Simulation summary

When an O atom (bonded to 1 In, 1 Ga and 2 Zn; 3.11 Å from the defect) at an O vacancy (charge +2; the missing O was bonded to 2 In, 1 Ga and 1 Zn; nearest metals Zn at 2.2 Å, Ga at 2.3 Å, In at 2.5 Å, In at 2.5 Å and Ga at 3.2 Å) in amorphous mixed oxide of indium, gallium and zinc in the atomic proportions 4:1:1 is calculated with HSE06 on r2SCAN geometries (remark: such values missed their lab check; a learned potential made the glass; includes a lasting rearrangement of the glass; the sign means little, as η is near 1), the quadrupole coupling C_Q of ¹⁷O is -2.92 MHz.

We ran r2SCAN+rVV10 on a Se vacancy with added F near the interface of h-BN on monolayer WSe2 (1.6 Å into the monolayer WSe2 from interface 1) (remark: one site in one model; shallow levels aren't counted; includes a wider rearrangement of the stack) and found that its stable charge with the Fermi level at the VBM of monolayer WSe2 is 1 e and its stable charge with the Fermi level at the CBM of monolayer WSe2 is -1 e.

We ran LAK on r2SCAN geometries on an O atom (bonded to 2 In and 3 Zn; 2.96 Å from the defect) at an O vacancy with one H 2.9 Å away (charge -1; as H on metal; the missing O was bonded to 1 In and 3 Zn; the metals nearest to the vacant site are Zn at 1.5 Å, Zn at 1.6 Å, Zn at 1.9 Å, In at 2.7 Å and In at 2.9 Å) in amorphous In-Zn oxide (In:Zn = 1:2) (remark: such values missed their lab check; a learned potential made the glass; metals trap two of the electrons, and in HSE06 such forms are almost never as stable as charge +1) and found that its quadrupole coupling C_Q of ¹⁷O is -1.28 MHz.

When an O atom (neighbours Ga at 1.84 Å (which has 5 O), Ga at 1.88 Å (5 O), In at 2.04 Å (5 O)) in amorphous indium-gallium oxide (1:2 In:Ga) (melt-quench model no. 1, without defects, 1 eV smearing, energy calibration from the experimental ZnO peak position) is calculated with r2SCAN with a full core hole (remark: not checked against measurements; a learned potential made the glass), the peak cross-section of the O K-edge absorption (1st of 3 peaks) is 0.61 Mb, the peak cross-section of the O K-edge absorption (2nd of 3 peaks) is 1.20 Mb and the peak cross-section of the O K-edge absorption (3rd of 3 peaks) is 0.34 Mb.

When SiF<sub>3</sub>N(CH<sub>3</sub>)<sub>2</sub>* → SiF<sub>2</sub>N(CH<sub>3</sub>)<sub>2</sub>* + F* on Si-terminated ZrSi<sub>2</sub>(021) (c < a < b) is calculated with harmonic transition-state theory on RPBE//rev-vdW-DF2, the log10 of the backward rate constant in s⁻¹ (300 °C, per site at unit coverages) is 3.1 and the log10 of the reaction probability per collision from the gas (300 °C) is -12.6.

We ran r2SCAN on a Ga atom (bonded to 5 O; 2.29 Å from the defect) at interstitial H (charge -1; as a hydroxyl; nearest metals Ga at 2.3 Å, Ga at 2.6 Å, Ga at 2.7 Å, Zn at 3.0 Å and Ga at 3.2 Å) in amorphous Ga-Zn oxide (Ga:Zn = 5:1) (remark: such values missed their lab check; a learned potential made the glass; metals trap two of the electrons; includes a lasting rearrangement of the glass) and found that its quadrupole coupling C_Q of ⁷¹Ga is 9.8 MHz and its field-gradient asymmetry η is 0.48.

We ran HSE06 on the (O<sub>C</sub>–Si<sub>C</sub>) defect complex in 4H-SiC (4H polytype, charge +1, spin 1/2, on the hexagonal site of C and the quasi-cubic site of C, about Cs symmetry, nucleus: C with 4 Si at 1.87 to 1.88 Å, 1.87 Å from the atom with the most spin) (remark: this charge is never the stable one) and found that its principal ¹³C hyperfine value (smallest in size) is 5.82 MHz, its principal ¹³C hyperfine value (middle in size) is 6.02 MHz, its principal ¹³C hyperfine value (largest in size) is 16.9 MHz and its core-polarization part of the isotropic ¹³C hyperfine coupling is -2.38 MHz.

When inward oxygen diffusion at WSi<sub>2</sub>(112) (tetragonal phase, Si-terminated) (weakest-bound of 4 O adatoms per supercell (4.8 atoms/nm²), from its preferred subsurface site in the top 2.15 Å to its preferred site 2.15 to 4.3 Å below the surface, others still adsorbed) is calculated with rev-vdW-DF2 + harmonic transition-state theory (remark: not checked against measurements; a lower route may have been missed), the log10 of the rate constant in s⁻¹ (200 °C) is -12.4, the log10 of the rate constant in s⁻¹ (300 °C) is -8.0 and the log10 of the rate constant in s⁻¹ (400 °C) is -4.9.

We ran r2SCAN on the recoil ejection of F from the surface of aminated monoclinic HfO2(001), with 3.8 bridging NH2 and 3.8 bridging OH per nm², then modified (added HF: 0.9 per nm²) (kick along the outward normal to the F atom, which has 2 F-Hf bonds to the surface and lies 1.60 Å below the highest atom, 1.06 nm² cell at 0 K) and found that its mean length of its F-Hf bonds to the surface (before the kick) is 2.15 Å, its Bader charge of the kicked F (before the kick) is -0.77 e and its mean Bader charge of the Hf bonded to it (before the kick) is 2.64 e.

When an O vacancy with added 2 F (charge 0; 0.9 Å into the amorphous Al2O3 from the interface; nearest its centre are F at 0.9 Å, F at 1.3 Å and Al at 1.6 Å) in a stack of a-Al<sub>2</sub>O<sub>3</sub>/(-201) β-Ga<sub>2</sub>O<sub>3</sub> heterostructure is calculated with PBEsol on HSE06 geometries (remark: atoms' shifts narrowly missed their lab check; one small model of the interface; the glass has partly ordered), the initial-state O 1s binding-energy shift caused by the defect (one atom 3.3 Å from the defect's centre, the lower in value of 2 sorts there) is -0.31 eV, the initial-state O 1s binding-energy shift caused by the defect (one atom 3.3 Å from the defect's centre, the higher in value of 2 sorts there) is -0.12 eV, the initial-state Ga 2p binding-energy shift caused by the defect (one atom 3.5 Å from the defect's centre) is 0.01 eV, the initial-state O 1s binding-energy shift caused by the defect (one atom 3.7 Å from the defect's centre) is -0.06 eV and the initial-state Al 2p binding-energy shift caused by the defect (one atom 4.0 Å from the defect's centre) is -0.26 eV.

When the (Zn<sub>Al</sub>–V<sub>N</sub>) defect complex in w-AlN (total magnetic moment 0 μB for q = +2 and 1 μB for q = +1) is calculated with HSE06 (remark: such barriers missed their lab check, and real ones can be far lower), the Marcus capture barrier (electron capture at charge +2) is 1.94 eV, the classical capture barrier from the configuration-coordinate curves (hole capture at charge +1) is 0.02 eV and the Marcus capture barrier (hole capture at charge +1) is 0.01 eV.

When C on N's site next to Mg on B's site in BN (space group F-43m) (charge +1, spin 1/2, about C1 symmetry, nucleus: B with 4 N at 1.53 to 1.56 Å, 1.53 Å from the atom with the most spin, mean of 2 alike) is calculated with HSE06 (remark: probably depends on the cell's size; in a test radical the isotropic part was over 25% off the all-electron value), the principal ¹¹B hyperfine value (smallest in size) is -12.3 MHz, the principal ¹¹B hyperfine value (middle in size) is -16.6 MHz, the principal ¹¹B hyperfine value (largest in size) is -18.5 MHz and the core-polarization part of the isotropic ¹¹B hyperfine coupling is 0.65 MHz.

When a nitrogen dangling bond with two Ga neighbours and one Al neighbour plus an added F atom, near the interface of Si<sub>3</sub>N<sub>4</sub> grown on the polar faces of Al<sub>0.25</sub>Ga<sub>0.75</sub>N (distance from interface 2 1.1 Å, within Al<sub>0.25</sub>Ga<sub>0.75</sub>N, (000-1) N-face in contact with Si<sub>3</sub>N<sub>4</sub>) is calculated with HISS (remark: one site in one model; a metastable level in HSE06; a lower structure may be missing; involves a charge at which the stack's own anions bond to each other; the carrier is trapped on other atoms nearby; the same calculation in HSE06 missed its lab check), the transition level above valence band of Al0.25Ga0.75N (+4/+2) is 1.12 eV, the transition level above valence band of Al0.25Ga0.75N (+2/+1) is 2.20 eV and the transition level above valence band of Al0.25Ga0.75N (+2/0) is 1.93 eV.

We ran rev-vdW-DF2 on r2SCAN+rVV10 geometries on the reaction Si-O + HBr → Si-Br + H-O of one molecule with one Si-O bond in a-HfSiO<sub>4</sub> (typical-bond average, N = 3) (remark: the same calculation in r2SCAN+rVV10 missed its lab check on reaction energies; a learned potential made the glass; the search is unsure in glasses with a metal; many such bonds gave no path; at some sites the attacked bond doesn't fully break) and found that its reaction energy (from the free gas and the empty glass, negative if favourable) is 1.05 eV.

We ran transition-state theory on HSE06-D3(BJ)//r2SCAN+rVV10 on the etch step (*O)2SiCl2 + HCl(g) → (*O)SiCl3 + *OH (HCl breaking the Si-O back bond; once the site has reacted with 1 HCl) on α-cristobalite SiO2(101) with 4.9 Cl per nm² (1.63 nm² cell) (remark: r2SCAN+rVV10 missed its lab check on barriers) and found that its log10 of the rate of crossing the barrier in s⁻¹ (from the gas at 1 Torr, per free site, 25 °C) is -23.5, its log10 of the rate of crossing the barrier in s⁻¹ (from the gas at 1 Torr, per free site, 250 °C) is -12.6, its log10 of the rate of crossing the barrier in s⁻¹ (from the gas at 1 Torr, per free site, 600 °C) is -6.8 and its log10 of the rate constant of crossing the barrier in s⁻¹ (from the adsorbed state, 25 °C) is -16.4.

When a Ga atom (neighbours O at 1.93, 1.99, 2.03 and 2.05 Å; H at 1.82 Å; nearest metal Ga at 2.97 Å; 1.67 Å from the defect) at an O vacancy holding one H (charge 0; as H on metal; the missing O was bonded to 2 Ga; nearest metals Ga at 1.7 Å, Ga at 2.1 Å, Ga at 2.7 Å, Zn at 2.8 Å and Zn at 3.1 Å) in amorphous In-Ga-Zn oxide (In:Ga:Zn = 1:4:1) is calculated with r2SCAN (remark: not checked against measurements; a learned potential made the glass; it may ionize in a larger cell; this method's Ga and In couplings were 30 to 70% too small in two measured radicals; the isotropic part lacks core polarization; this form is never the stable one in HSE06), the isotropic ⁶⁹Ga hyperfine coupling is 827 MHz, the principal ⁶⁹Ga hyperfine value (smallest in size) is 791 MHz, the principal ⁶⁹Ga hyperfine value (middle in size) is 798 MHz and the principal ⁶⁹Ga hyperfine value (largest in size) is 894 MHz.

When acid hydrolysis of the Ge–O bond in the SiGe cluster model GeH(SiH<sub>3</sub>)<sub>2</sub>-OH by aqueous H<sub>3</sub>O⁺ (1 M etchant, 3 more waters treated explicitly, associative channel) is calculated with LC-ωPBE-D3(BJ)/SMD//B3LYP-D4 (remark: this method missed its lab check), the Gibbs energy barrier at 25 °C (largest rise from the reactants or any minimum reached first) is 26.6 kJ/mol and the log10 of the Eyring rate per bond in s⁻¹ (25 °C, 1 mol/L of etchant) is 8.1.

We ran HISS on Ge<sub>Hf</sub> in ordered Hf<sub>0.5</sub>Zr<sub>0.5</sub>O<sub>2</sub> (space group No. 7) (total magnetic moment 1 μB for q = +1 and 0 μB for q = 0) (remark: the host itself traps this carrier about as well; this method missed its lab check) and found that its transition level above valence band (+1/0) is 1.19 eV and its transition level below conduction band (+1/0) is 5.31 eV.

When diffusion of the pair of substitutional Si and a vacancy on Rh sites along the Σ5 (310)[001] symmetric tilt grain boundary in CsCl-type RhAl is calculated with r2SCAN (remark: not checked against measurements; a path might leave an antisite behind), the migration barrier (along [1-30]) is 4.85 eV, the migration barrier in the easiest direction minus the bulk's is -1.87 eV and the migration barrier in the easiest direction minus the bulk's, plus the segregation energy is -4.49 eV.

When the reaction Ir(EtCp)(cod)* → Ir(EtCp)* + cod* on Ir(111) precovered with 5.6 NH per nm² (1.61 nm² cell, cod: 1,5-cyclooctadiene) is calculated with optB88-vdW//rev-vdW-DF2 (remark: the same calculation in rev-vdW-DF2 missed its lab check on clean surfaces' barriers; the layer has a lower arrangement that the search missed; the search may have missed a lower arrangement of the layer; the path may rise further; only an estimate, as no saddle converged; DFT didn't follow the whole path), the activation barrier from the adsorbed reactant is 2.32 eV and the energy of the transition state relative to the gas-phase reactant is 0.95 eV.

When CH<sub>3</sub>OH* → CH<sub>3</sub>* + OH* on Rh(111) precovered with 11.9 O atoms/nm² (in-plane cell area 1.01 nm²) is calculated with rev-vdW-DF2 (remark: not checked against measurements), the reaction energy (each species adsorbed separately) is 1.00 eV.

When the band of the Al-O stretch of O bonded to three Al and Hf (mixed with the Hf-O stretch of O bonded to Al and Hf; symmetric Hf-O stretch of O bonded to three Al and Hf; one mode per cell) at the reacting site after the step HfCl3* → HfCl2* + Cl* (earlier: HfCl4 dissociates at its bond to Cl) on bare α-Al2O3(0001) (1.4 nm² cell) is calculated with PBEsol (remark: not checked against measurements; other bonds also changed, which the equation doesn't show; the product may have lower forms; rough, from few k-points), the infrared intensity (per cell, summed over both in-plane directions) is 34 km/mol.

We ran HSE06 on Sb on Ge's site next to Si on Ge's site in diamond-cubic Ge (space group Fd-3m) (at the measured lattice, charge +1, C3v symmetry, local vibrational mode: the highest of 2, 2-fold degenerate) and found that its harmonic wavenumber (64-site cell, one k-point) is 398 cm-1.

We ran ωB97M-V//ωB97X-D3(BJ) on the vapor-phase ligand metathesis of HfCl<sub>4</sub> with In(CH<sub>3</sub>)<sub>3</sub> giving Hf(CH<sub>3</sub>)Cl<sub>3</sub> and In(CH<sub>3</sub>)<sub>2</sub>Cl (remark: not checked against measurements) and found that its transition-state enthalpy at 298 K (relative to the separated reactants, singlet path, step 2 of 2) is -27.1 kJ/mol.

We ran r2SCAN on Ni at the Rh/TiN coincidence phase boundary with (111) planes facing each other and N-terminated TiN (solute occupying the most compressed Rh site, one per 1.00 nm², surface cells matched 16:13, rotated by 13.9°, TiN strained -0.4% and -0.4%) (remark: not checked against measurements; an idealized interface, with no sites tried inside the TiN) and found that its segregation energy from a substitutional site in bulk Rh (negative if bound) is -0.35 eV.

We ran HISS on O<sub>i</sub> in cubic Y<sub>2</sub>O<sub>3</sub> (net spin moment: 0 μB for charge 0, 1 μB for charge -1, metastable defect configuration for charge 0) (remark: a lower electronic state was found; one charge is never the lowest (negative U); one vibration describes it poorly; such values missed their lab check) and found that its Huang Rhys factor (charge 0, from the geometry of charge -1) is 71, its effective phonon energy (charge 0, along the 0/-1 configuration coordinate) is 50 meV and its effective phonon energy (charge -1, along the 0/-1 configuration coordinate) is 32 meV.

When a Zn atom (bonded to 4 O; 3.32 Å from the defect) at an O vacancy holding one H (charge -1; as H on metal; the missing O was bonded to 3 Ga; nearest metals Ga at 1.5 Å, Ga at 1.9 Å, Ga at 2.0 Å, Zn at 2.5 Å and Zn at 3.4 Å) in amorphous gallium-zinc oxide (1:2 Ga:Zn) is calculated with r2SCAN (remark: not checked against measurements; a learned potential made the glass; it may ionize in a larger cell; metals trap two of the electrons, and in HSE06 such forms are almost never as stable as charge +1; without the cell's charged background, about 0.2 eV higher per unit of positive charge; with the core hole its sign may differ), the initial-state Zn 1s binding-energy shift (relative to its element's mean in the defect-free film) is -0.22 eV and the initial-state Zn 1s binding-energy shift (relative to the same atom without the defect) is -0.10 eV.

When wurtzite Zn0.67Mg0.33O with Ge on 4.17% of the cation sites and compensating vacancies on 4.17% of the cation sites (stress-free, one quasi-random Zn28Mg16Ge2O48 cell, single domain) is calculated with PBEsol (remark: the same calculation in r2SCAN+rVV10 missed its lab check), the piezoelectric constant d33 is 18.7 pm/V, the piezoelectric constant d31 is -7.7 pm/V, the piezoelectric constant d15 is -10.8 pm/V and the piezoelectric constant d33,f of a clamped film (along c) is 10.04 pm/V.

We ran r2SCAN-D4//ωB97X-D3(BJ) on the gas-phase ion-pair formation e⁻ + Mn(CF3)(CO)5 → Mn(CF3)(CO)4⁻ + CO⁺ + e⁻ (remark: not checked against measurements) and found that its thermochemical threshold energy at 0 K is 12.71 eV.

We ran HSE06 ΔSCF on a Ga atom (bonded to 3 N at 1.91 to 1.94 Å and 1 Cl at 2.19 Å; bonded to the added Cl; 1.1 Å into the GaN from the interface at the Ga face (0001) of GaN) at a Ga dangling bond (backed by three N) with added Cl (charge 0; 0.1 Å into the GaN from the interface at the Ga face (0001) of GaN) in a stack of Al<sub>2</sub>SiO<sub>5</sub>-on-GaN heterostructure with (0001) substrate orientation (remark: atoms' shifts narrowly missed their lab check; one small model of the interface; includes a wider rearrangement of the stack) and found that its core-level Ga 2p binding-energy shift (relative to the mean line inside the GaN without the defect) is 0.53 eV.

We ran PBEsol on the band of the antisymmetric Si-C stretch of CH3 bonded to Si (mixed with the rock of CH3 bonded to Si; the lower in wavenumber of 2 such; one mode per cell) at the reacting site after the step SiMe3(NMe2) → SiMe3* + NMe2* on uncovered GaN(10-10) (in-plane cell area of 1.0 nm²) (remark: the product may have lower forms) and found that its harmonic wavenumber is 621 cm-1.

When the reaction N-AlEt2* + NH3 + NH3 → N-AlEt(NH2)* + C2H6 + NH3 (co-reactant's ligand exchange; following N-H* + AlEt3 → N-AlEt2* + C2H6; the grafted Al is bonded to one N and two NH2 of the surface) on NH<sub>2</sub>/NH-terminated β-Si<sub>3</sub>N<sub>4</sub>(0001) (6.0 and 6.0 nm⁻², respectively) (in-plane supercell area of 1.50 nm²) is calculated with HSE06-D3(BJ)//r2SCAN+rVV10 with a ωB97M-V cluster correction (remark: not checked against measurements; includes a rearrangement of the surface; other bonds change too), the co-adsorption energy of both molecules before reaction (negative if bound) is -1.18 eV.